DFT results

With SevenNet-l3i5 (machine-learned potential), we obtain for Li<sub>2</sub>SiSe<sub>3</sub> [Cc, no. 9] a volume of 23.7 A^3/atom.